Calculated properties

## intermetallic Sc2RuZn3 in R-3m
r²SCAN results
shear modulus: 56 GPa
elastic modulus: 145 GPa

## ScCo3C (scandium cobalt carbide) in Pm-3m
r2SCAN+rVV10 results
shear modulus: 95 GPa
elastic modulus: 243 GPa

## YGe2 (yttrium germanide) in Cmmm
PBEsol results
shear modulus: 32 GPa
elastic modulus: 86 GPa

## BaLaInO4 in Pca21
r²SCAN results
shear modulus: 44 GPa
elastic modulus: 116 GPa

## Zr3GaN (zirconium gallium nitride) in Cmcm
r2SCAN+rVV10 results
shear modulus: 99 GPa
elastic modulus: 246 GPa

## Zr2W3Si4 (zirconium tungsten silicide) in Pnma
r²SCAN results
shear modulus: 105 GPa
elastic modulus: 270 GPa

## intermetallic Ca6Pd5 in C2/m
r²SCAN results
shear modulus: 17 GPa
elastic modulus: 45 GPa

## Gd2AuGe (gadolinium gold germanide) in Amm2
r²SCAN results
shear modulus: 40 GPa
elastic modulus: 102 GPa

## Ni(ClO4)2 in R-3
r2SCAN+U results
shear modulus: 15 GPa
elastic modulus: 32 GPa

## intermetallic Ag3CdIn in P21/m
r²SCAN results
shear modulus: 26 GPa
elastic modulus: 71 GPa

## Li2GeVO5 in P4/nmm
r2SCAN+U results
shear modulus: 56 GPa
elastic modulus: 143 GPa

## trirutile Cr2TeO6
r²SCAN results
shear modulus: 117 GPa
elastic modulus: 298 GPa

## DyBiSe3 in Pnma
r2SCAN+rVV10 results
shear modulus: 27 GPa
elastic modulus: 69 GPa

## PbLa2Br2 (lead lanthanum bromide) in P-3m1
r2SCAN+rVV10 results
shear modulus: 14 GPa
elastic modulus: 36 GPa

## intermetallic CaAg10Al2 in C2/m
r²SCAN results
shear modulus: 28 GPa
elastic modulus: 77 GPa

## intermetallic ScHfSn in P4/nmm
LDA results
shear modulus: 37 GPa
elastic modulus: 98 GPa

## strontium trisulfide (SrS3) in P-421m
r²SCAN results
shear modulus: 26 GPa
elastic modulus: 64 GPa

## Cs2AgBiCl6 double perovskite in Fm-3m
r2SCAN+rVV10 results
shear modulus: 12 GPa
elastic modulus: 32 GPa

## NaY2NS2 in P-3m1
r²SCAN results
shear modulus: 45 GPa
elastic modulus: 112 GPa

## intermetallic Co2MnGa in P4/mmm
r²SCAN results
shear modulus: 99 GPa
elastic modulus: 247 GPa

## intermetallic Pt9Ag17Hg in R3m
r²SCAN results
shear modulus: 47 GPa
elastic modulus: 127 GPa

## HgCdTeSe in R3m
r2SCAN+rVV10 results
shear modulus: 13 GPa
elastic modulus: 36 GPa

## Li4Cr3Ti3Nb2O16 in Cm
r2SCAN+U results
shear modulus: 75 GPa
elastic modulus: 194 GPa

## Sc2SnO2 (scandium tin oxide) in I4/mmm
r²SCAN results
shear modulus: 33 GPa
elastic modulus: 87 GPa